binary-encounter-Bethe (BEB) theory on Hartree-Fock orbitals with an ωB97M-V threshold run on gaseous BCl2(O2CH), name: dichloro(formato)borane (remark: not checked against measurements) finished: total electron impact ionisation cross-section at 12 eV = 0.0511 Å², total electron impact ionisation cross-section at 15 eV = 0.763 Å², total electron impact ionisation cross-section at 20 eV = 2.95 Å², total electron impact ionisation cross-section at 30 eV = 6.65 Å², total electron impact ionisation cross-section at 50 eV = 10.2 Å², total electron impact ionisation cross-section at 70 eV = 11.2 Å²
r²SCAN on r²SCAN+rVV10 geometries run on Mo(110) with half a monolayer of O adsorbed at three-fold hollows in a (2×1) pattern, C atom (bonded to 2 N, and to Mo of the surface) of intact adsorbed 1,3-dimethylimidazol-2-ylidene, θ = 0.89 nm⁻² finished: atoms-in-molecules (AIM) charge on C in the ground state = 0.74 e, Bader charge of C with the core hole (hole charge included) = -0.17 e, Bader electrons gained by the adsorbate upon core-hole creation (overestimates the charge transfer) = 0.79
rev-vdW-DF2 run on Ir(MeCp)(cod) adsorbed on Ir(211), cod: 1,5-cyclooctadiene (remark: this method missed its lab check on binding energies) finished: harmonic ΔG_ads at 200 °C, 10 Pa = -2.88 eV, harmonic ΔG_ads at 300 °C, 10 Pa = -2.55 eV, harmonic ΔG_ads at 400 °C, 10 Pa = -2.23 eV
ωB97M-V//ωB97X-D3(BJ) run on gaseous CHCCH (remark: not checked against measurements) finished: adiabatic electron affinity = 1.02 eV
vdW-DF2 run on H2O2 on clean Co(0001), coverage 1.19 per nm², reacted: split into 2 × OH (on Co), 1 O-O bond opened (remark: the same calculation in r2SCAN+rVV10 missed its lab check; other products may be lower) finished: reactive adsorption energy relative to the gas-phase molecule (negative = exothermic) = -4.19 eV
ωB97M-V//PBE0-D3(BJ) run on gas-phase reaction TaF4(NEt2) → TaF4(NHEt) + C2H4 (remark: not checked against measurements) finished: enthalpy of reaction at 298 K = 74.6 kJ mol⁻¹, free energy change ΔG for the reaction at 298 K, 1 bar = 24 kJ mol⁻¹, free energy change ΔG for the reaction at 500 K, 1 bar = -12 kJ mol⁻¹, free energy change ΔG for the reaction at 700 K, 1 bar = -48 kJ mol⁻¹
DFT (PBEsol) run on Cl substituting for Si at the (101) twin boundary in C54 TiSi2, one solute atom per 0.80 nm², with a the shortest axis and c the longest (remark: not checked against measurements) finished: Δ(2γ_int) per solute atom in the Rice-Wang model, solute at its most stable site on either fracture surface (negative = embrittling) = -3.26 eV
HSE06 on r²SCAN geometries run on amorphous InGaZnO_x (In/Ga/Zn molar ratio 2/1/2), Ga atom (bonded to 4 O at 1.82 to 1.88 Å) (the lower in coupling of 2 such), no defects, quench #1 (remark: such values missed their lab check; a learned potential made the glass) finished: ⁷¹Ga C_Q = -18.2 MHz